compound; symmetry; system; method; density of electronic states g(E) within roughly 0.4 eV on either side of the Fermi level [states/eV per atom]
VCrB2; No. 38; SL with (m, n) = (3, 3); DFT (r2SCAN); 0.499
Ti6TeS; Amm2; 1 + 1 superlattice; DFT-PBEsol; 0.914